Simulation summary

a 6-layer stack of WS2 in AbA BcB CaC AbA CaC BcB stacking, sites lettered from the bottom, anions in capitals | HSE06 on r2SCAN+rVV10 geometries (remark: not checked against measurements) | change in average atomic-site electrostatic potential from layer 1 to layer 2 (numbered from the bottom up): -41.7 mV | change in average atomic-site electrostatic potential from layer 2 to layer 3 (numbered from the bottom up): -49.3 mV | change in average atomic-site electrostatic potential from layer 3 to layer 4 (numbered from the bottom up): -49.3 mV | change in average atomic-site electrostatic potential from layer 4 to layer 5 (numbered from the bottom up): 48.9 mV | change in average atomic-site electrostatic potential from layer 5 to layer 6 (numbered from the bottom up): 41.7 mV
4-layer stack of MoSi2N4 in AbBcBbA BcCaCcB CaAbAaC BcCaCcB stacking, site order: bottom to top, uppercase = anion | optB86b-vdW (remark: not checked against measurements) | change in average atomic-site electrostatic potential from layer 1 to layer 2 (numbered from the bottom up): 138.2 mV | change in average atomic-site electrostatic potential from layer 2 to layer 3 (numbered from the bottom up): 135.2 mV | change in average atomic-site electrostatic potential from layer 3 to layer 4 (numbered from the bottom up): -135.0 mV
4-layer GaSe with AbbA CaaC AbbA BccB stacking, site order: bottom to top, uppercase = anion | rev-vdW-DF2 (remark: not checked against measurements) | change in average atomic-site electrostatic potential from layer 1 to layer 2 (numbered from the bottom up): 38.1 mV | change in average atomic-site electrostatic potential from layer 2 to layer 3 (numbered from the bottom up): -25.1 mV | change in average atomic-site electrostatic potential from layer 3 to layer 4 (numbered from the bottom up): -36.9 mV
AbA CaC AbA BcB CaC-stacked 5-layer MoSe2, site order: bottom to top, uppercase = anion | r2SCAN+rVV10 (remark: not checked against measurements) | change in average atomic-site electrostatic potential from layer 1 to layer 2 (numbered from the bottom up): 54.2 mV | net electron transfer from layer 1 to the overlying layer 2: -1.59 ×10¹² cm⁻² | change in average atomic-site electrostatic potential from layer 2 to layer 3 (numbered from the bottom up): -48.0 mV | net electron transfer from layer 2 to the overlying layer 3: 1.54 ×10¹² cm⁻² | change in average atomic-site electrostatic potential from layer 3 to layer 4 (numbered from the bottom up): -50.0 mV | net electron transfer from layer 3 to the overlying layer 4: 1.52 ×10¹² cm⁻²
4-layer GaS with AbbA CaaC AbbA BccB stacking, site order: bottom to top, uppercase = anion | rev-vdW-DF2 (remark: not checked against measurements) | change in average atomic-site electrostatic potential from layer 1 to layer 2 (numbered from the bottom up): 22.8 mV | change in average atomic-site electrostatic potential from layer 2 to layer 3 (numbered from the bottom up): -16.1 mV | change in average atomic-site electrostatic potential from layer 3 to layer 4 (numbered from the bottom up): -22.7 mV
a 6-layer stack of MoS2 in AbA BcB AbA CaC BcB CaC stacking, sites lettered from the bottom, anions in capitals | r2SCAN+rVV10 (remark: not checked against measurements) | change in average atomic-site electrostatic potential from layer 1 to layer 2 (numbered from the bottom up): -45.5 mV | net electron transfer from layer 1 to the overlying layer 2: 1.68 ×10¹² cm⁻² | change in average atomic-site electrostatic potential from layer 2 to layer 3 (numbered from the bottom up): 55.3 mV | net electron transfer from layer 2 to the overlying layer 3: -1.78 ×10¹² cm⁻² | change in average atomic-site electrostatic potential from layer 3 to layer 4 (numbered from the bottom up): 56.5 mV | net electron transfer from layer 3 to the overlying layer 4: -1.77 ×10¹² cm⁻²
5-layer stack of H-MoTe2 in AbA CaC BcB CaC AbA stacking, site order: bottom to top, uppercase = anion | LDA (remark: not checked against measurements) | change in average atomic-site electrostatic potential from layer 1 to layer 2 (numbered from the bottom up): 79.6 mV | change in average atomic-site electrostatic potential from layer 2 to layer 3 (numbered from the bottom up): 64.8 mV | change in average atomic-site electrostatic potential from layer 3 to layer 4 (numbered from the bottom up): -64.8 mV | change in average atomic-site electrostatic potential from layer 4 to layer 5 (numbered from the bottom up): -79.6 mV